DFT results

We ran PBEsol on the (321) V3Fe surface (Pm-3n) (non-spin-polarized) and found that its surface energy σ is 3.31 J/m².

We ran r2SCAN+DMFT at 600 K with no U on the anions, paramagnetic, from the conductivity under 0.5 eV on GaTi4N3 (P63/mmc) and found that its plasma energy ħω_p from σ1(ω) below 0.5 eV in dynamical mean-field theory is 3.53 eV.